Computed values

Calculations on Hf(HI)NI2/HfN(100) with mixed Hf/N termination with optB88-vdW//rev-vdW-DF2 (remark: the same calculation in rev-vdW-DF2 missed its lab check) yield a ΔE_form (ref. Hf(s), HI(g), NH3(g), H2(g)) of -6.47 eV.
With ωB97M-V/SMD//B3LYP-D4, we obtain for the fourth intermediate in the aqueous cleavage of the Si-N bond of SiF3-NHSiH3 (a cluster model of silicon nitride) by water (helped by H3PO4) (3 further explicit waters, etchant at 1 mol/L, associative path; at this point: adduct) a Wiberg bond index (WBI) for the Si-N bond to the departing group of 0.45, a partial charge on the central Si from IAO population analysis of 1.92 e and a q_IAO(leaving N) of -0.93 e.